Simulation summary

With DFT (PBE), we obtain for AlC2LuMg [P-4m2] a hole eff. mass (directional harmonic avg.) of 0.750 m0.